First-principles data

| formula | symmetry | system | functional | remark | net spin magnetization integrated over the cell [μB] | largest on-site spin moment [μB] |
|---|---|---|---|---|---|---|
| manganese metagermanate | Cmcm | neutral missing Ge atom (v_Ge), cell size N_atoms = 30 | TPSS | not the ground state | 26 | 4.449 |